Calculated properties

[DFT-LDA] monoclinic HfTi2VO8 (P2, #3) (remark: doubtful): density of states N(E) averaged over approximately EF ± 0.4 eV = 0.278 states/eV per atom, spin polarization around the Fermi energy = 81.75 %
[DFT-LDA] Li2Mg4PtNi (R-3m), neutral Mg-on-Pt antisite, 32-atom cell: density of states N(E) averaged over approximately EF ± 0.4 eV = 0.407 states/eV per atom